Q: What does DFT-HSE06 give for Mg₄Mn₄Si₃Ge in I4mm, No. 107 (remark: not the ground state)?
A: The density of states N(E) averaged over approximately E_F ± 0.4 eV is 0.281 states/eV per atom, the spin polarisation in the vicinity of the Fermi level is -17.43 % and the largest single-site spin moment (m_max) is 4.162 μ_B.

Q: What does HSE12 give for GaAl3N2As2 in Cmm2?
A: The density of states N(E) averaged over approximately E_F ± 0.4 eV is 0.089 states/eV per atom.

Q: What does DFT-r2SCAN give for ZrFe₃Co₂ in Imm2, No. 44?
A: The density of states N(E) averaged over approximately E_F ± 0.4 eV is 0.782 states/eV per atom, the spin polarisation in the vicinity of the Fermi level is -49.58 %, the highest phonon frequency at q = 0 for the cell used in the calculation is 379.8 cm-1 and the largest single-site spin moment (m_max) is 3.129 μ_B.

Q: What does DFT (LDA) give for Pt₃AuAl₈ in Pm3̄m, No. 221?
A: The density of states N(E) averaged over approximately E_F ± 0.4 eV is 0.364 states/eV per atom.